Simulation summary

compound, symmetry, functional, remark, result
CoCuNi3Pt3, "C2, No. 5", EAM (force field), -, "Voigt–Reuss–Hill shear modulus 56.04 GPa; E_Hill 153.7 GPa; highest zone-center phonon frequency of the computed cell 268.2 cm-1; energy of mixing ΔE_mix (reference states: CoPt3Ni4 and CoPt3Cu4, both in space group Imm2) 1.000 meV/atom; Hill-averaged Poisson ratio 0.371; polycrystalline P-wave velocity 4.253 km/s"
Fe5PtPdNi3, P4mm, PET-OMat-S (machine-learned potential), -, Voigt–Reuss–Hill shear modulus 91.97 GPa; E_Hill 226.2 GPa; stiffness matrix element C11 301.8 GPa; stiffness matrix element C12 11.35 GPa; stiffness matrix element C13 100.9 GPa; stiffness matrix element C33 224.8 GPa
AgAu3Ta6, "Amm2, No. 38", SevenNet-l3i5 (machine-learned potential), -, "Voigt–Reuss–Hill shear modulus 37.72 GPa; E_Hill 105.5 GPa; highest zone-center phonon frequency of the computed cell 162.5 cm-1; energy of mixing ΔE_mix (reference states: Ta3Ag2 and Ta3Au2, both in space group I4/mmm) -2.433 meV/atom; Hill-averaged Poisson ratio 0.399; polycrystalline P-wave velocity 3.697 km/s"
Mo5Nb6Ru, "Immm, No. 71", MACE-MPA-0 (machine-learned potential), -, Voigt–Reuss–Hill shear modulus 88.62 GPa; E_Hill 238.6 GPa; Hill-averaged Poisson ratio 0.346; polycrystalline P-wave velocity 6.332 km/s; polycrystalline transverse sound velocity 3.070 km/s; Debye temperature from elastic constants 401.4 K
Nb3V, "Fm-3m, No. 225", PET-MAD-S 1.6 (machine-learned potential), -, Voigt–Reuss–Hill shear modulus 19.13 GPa; E_Hill 54.65 GPa; stiffness matrix element C11 170.1 GPa; stiffness matrix element C12 105.0 GPa; stiffness matrix element C44 13.20 GPa; Hill-averaged Poisson ratio 0.428
Na6CrFeSi2C2O14, Pm, GGA-PBEsol, not the ground state, "Voigt–Reuss–Hill shear modulus 29.12 GPa; E_Hill 77.24 GPa; highest zone-center phonon frequency of the computed cell 1553 cm-1; highest spin magnetic moment among all atomic sites 3.848 Bohr magnetons; energy of mixing ΔE_mix (reference states: Na3CrSiCO7 and Na3FeSiCO7, both in space group P21/m) 0.932 meV/atom; Hill-averaged Poisson ratio 0.326"
AlO9ScY4, "P21/c, No. 14", GGA-PBEsol, -, "Voigt–Reuss–Hill shear modulus 56.87 GPa; E_Hill 148.0 GPa; highest zone-center phonon frequency of the computed cell 821.9 cm-1; energy of mixing ΔE_mix (reference states: Y4Al2O9 and Y4Sc2O9, both in space group P21/c) 17.34 meV/atom; Hill-averaged Poisson ratio 0.301; polycrystalline P-wave velocity 6.635 km/s"
Ta5Mo, P4/mmm, EAM (force field), -, Voigt–Reuss–Hill shear modulus 72.22 GPa; E_Hill 193.4 GPa; stiffness matrix element C11 266.5 GPa; stiffness matrix element C12 165.1 GPa; stiffness matrix element C13 164.1 GPa; stiffness matrix element C33 279.4 GPa